[r2SCAN] tripotassium hexafluorocuprate (K3CuF6) (space group P2_1/c): cell volume per atom = 16 Å3/atom